Computed values

crystal & symmetry & case & method & distance from the Sb atom to its nearest neighbour, S (charge 0) [Å] & displacement of the Sb atom from the lattice site (charge 0) [Å] & distance from the Sb atom to its nearest neighbour, S (charge -1) [Å] & displacement of the Sb atom from the lattice site (charge -1) [Å] \\
\hline
Zn$_4$SeS$_3$ & P$\bar{4}$3m & Sb dopant on a Zn site, ordered alloy & HSE06 & 2.58 & 0.67 & 2.64 & 0.77 \\